{"formula": "ZrTa7C4", "sg": "Pm", "xc": "PET-MAD-S 1.6 (machine-learned potential)", "bulk modulus [GPa]": 235}
{"formula": "UIr3", "sg": "Pm-3m", "xc": "DFT-r2SCAN", "bulk modulus [GPa]": 289}
{"formula": "CaTlO3", "sg": "Pm-3m", "xc": "MACE-MPA-0 (machine-learned potential)", "bulk modulus [GPa]": 96}
{"formula": "BeRuSi", "sg": "I4mm", "xc": "SevenNet-l3i5+D3(BJ) (machine-learned potential)", "bulk modulus [GPa]": 248}